According to r2SCAN+rVV10, the (001) surface plane of GaSe (C2/m) has a valence band maximum below the vacuum level of 5.27 eV. Experiment gives GaSe (phase not stated) an ionisation energy of 5.4 eV.
At the r2SCAN+rVV10 level, Al4(P2S6)3 (C2) shows an average volume per atom of 20.5 Å³/atom.
According to r2SCAN+DMFT at 600 K with J = 0.6 eV and a fixed double counting, paramagnetic, CrB-type MnB (j: 0.6, double counting: fixed, bands: r2scan, kelvin: 600) has a paramagnetic DMFT band gap of 0.0 eV, a DMFT long-time local moment along one axis in the paramagnetic state, maximum over sites of 0.76 μB and a largest single-axis instantaneous local moment from dynamical mean-field theory of 1.97 μB. Experiment gives MnB (Pnma) a band gap of 0 eV (a metal, no gap).
According to DFT-r2SCAN, VCrAl4 (P6422) (ISPIN = 1) has an average volume per atom of 14.3 Å³/atom.
At the r2SCAN+rVV10 level, AgNiPS4 (Pnma) shows an E_form of -0.32 eV atom⁻¹.
According to r2SCAN+U, MnVF7 (C2/m) has an E_form of -2.87 eV atom⁻¹.
According to DFT-r2SCAN, NbInSn (P-1) has an average volume per atom of 22.5 Å³/atom.
At the DFT-HSE06 level, BaAcGe3 (Fddd) shows an E_form of -0.72 eV atom⁻¹.
At the DFT-r2SCAN level, Nb2HgZn2Al2Si2 (Cmcm) shows a density of 7.14 g/cc, a decomposition energy (negative if stable) of 102 meV atom⁻¹, a cohesive energy per atom of 3.90 eV atom⁻¹ and a DOS at the Fermi level of 0.18 per eV per atom.
At the r2SCAN+rVV10 level, the (001) surface plane of CaSbAs2 (P-1) shows a valence band maximum below the vacuum level of 3.64 eV.
At the r2SCAN+rVV10 level, distorted 1T-NbTe2 shows an E_form of -0.53 eV atom⁻¹.
At the DFT-r2SCAN level, the (10-11) surface plane of Sn2V3S6 (R-3) (remark: perhaps lowered by a distortion) shows a γ_surf of 0.41 J m-2.
At the DFT-r2SCAN level, Ba2Cu2Se3 (Imm2) shows an E_form of -1.38 eV atom⁻¹.
At the r2SCAN+rVV10 level, Y2BiO5 (P-1) shows a density of 6.69 g/cc, a decomposition energy (negative if stable) of 46 meV atom⁻¹ and a cohesive energy per atom of 6.07 eV atom⁻¹.
At the r2SCAN+rVV10 level, LiY2TaS6 (P21/c) (ISPIN = 1) shows an E_form of -1.83 eV atom⁻¹.
According to DFT-r2SCAN, NbNi (Pnma) (ISPIN = 1) has an average volume per atom of 14.4 Å³/atom.
According to DFT-r2SCAN, Nb4VN5 (P63/mmc) has a shear elastic modulus of 223 GPa and an elastic modulus of 542 GPa.
According to r2SCAN+rVV10, Ru2AgP3 (Pnma) has a density of 7.59 g/cc, a decomposition energy (negative if stable) of 284 meV atom⁻¹, a cohesive energy per atom of 4.81 eV atom⁻¹ and a DOS at the Fermi level of 0.28 per eV per atom.
According to DFT-r2SCAN, Ge2MoN4 (P21/m) has a density of 5.44 g/cc, a decomposition energy (negative if stable) of 228 meV atom⁻¹ and a cohesive energy per atom of 4.72 eV atom⁻¹.
According to r2SCAN+U, YCoMnF7 (P63mc) has an E_form of -3.21 eV atom⁻¹.
According to DFT-r2SCAN, the (001) surface plane of Hf3SiO8 (I-42m) has a γ_surf of 1.43 J m-2.
According to r2SCAN+D4, VZn2 (P6/mmm) has a largest local moment of 2.19 μB, a saturation magnetisation μ_0M_s of 0.00 T, a spin polarization ratio at the Fermi energy (absolute value) of 0.00 % and a lowest energy among non-FM spin configurations, referenced to FM of -191 meV per magnetic atom.
According to r2SCAN+rVV10, CoAl2S4 (I-42m) has a largest local moment of 2.34 μB, a saturation magnetisation μ_0M_s of 0.00 T and a lowest energy among non-FM spin configurations, referenced to FM of -7.2 meV per magnetic atom.
According to MS2, HfNb2S2 (I4mm) has a magnetic moment of 0.00 Bohr magnetons per atom.
At the r2SCANh level, PdTiO4 (Pmn21) shows a magnetic moment of 0.00 Bohr magnetons per atom.
According to DFT-PBEsol, Ti5NbTe8 (Pm) has a bulk modulus K of 73 GPa.
At the r2SCAN+rVV10 level, Au3SeF (P3m1) shows a magnetic moment of 0.00 Bohr magnetons per atom.
According to DFT-r2SCAN, Pb2ScOsO6 (C2/m) has a largest local moment of 1.29 μB, a saturation magnetisation μ_0M_s of 0.00 T and a lowest energy among non-FM spin configurations, referenced to FM of -92 meV per magnetic atom.
At the r2SCAN+rVV10 level, AuCAs (P63mc) shows a magnetic moment of 0.00 Bohr magnetons per atom.
According to r2SCAN+rVV10, Mn2VTe5 (P-1) has an E_form of -0.39 eV atom⁻¹.
According to DFT-HSE06, Al5B3C6 (Cm) has a calculated Eg (direct) of 2.57 eV.
At the r2SCAN+rVV10 level, ScMg3TiSb4 (P3) shows an average volume per atom of 26.3 Å³/atom.